K4Na2PAs (P-6m2) by r²SCAN => lattice constant a 5.267 Å, lattice constant c 10.41 Å, density 2.046 g/cm³, mean distance to the nearest neighbour 3.229 Å
Zn2ZrO4 (Fd-3m) by RS-DDH => computed band gap 5.16 eV